Formula & System & Method & Remark & Result \\
\hline
interfacial In_Si in the graded model of SiO2 on Si(001) & 0.42×10¹⁴ cm⁻² & DFT-r2SCAN & includes band bending; an idealized interface; this method failed its lab check & potential step from the dopant (rise of SiO2's bands against Si's) 0.24 eV \\
Si2CN4(100) [Aea2] covered by NbAs(001) [I41md] & - & r2SCAN+rVV10 with HSE06 band edges & this method failed a lab check: a barrier's change between two metals on one substrate & electron barrier 2.99 eV; hole barrier 2.78 eV \\